Computed values

β-phase Si<sub>3</sub>N<sub>4</sub> (0001) surface with areal densities of 6.0 NH<sub>2</sub>/nm² and 6.0 NH/nm², band of the rock of SiH3 bonded to N (the lower in wavenumber of 2 such; one mode per cell) at the reacting site after the step N-H* + SiH3(NiPr2) → N-SiH3* + HNiPr2, 1.5 nm² surface cell; r²SCAN+rVV10 (remark: such values missed their lab check in r2SCAN+rVV10; the product may have lower forms); harm. freq. 727 cm⁻¹; ν̃_harm with H replaced by ²H 545 cm⁻¹